Calculated properties

a-InGaZnO4 cooled at a rate of 3 × 10¹² K/s, O atom (bonded to 2 In and 1 Zn; 2.96 Å from the defect) at an O vacancy (charge +2; the missing O was bonded to 1 In and 2 Ga; nearest metals Ga at 2.4 Å, Zn at 2.7 Å, Ga at 2.7 Å, In at 2.8 Å and Zn at 2.8 Å); r2SCAN meta-GGA (remark: such values missed their lab check; a learned potential made the glass); quadrupole coupling C_Q of ¹⁷O 5.89 MHz; field-gradient asymmetry η 0.36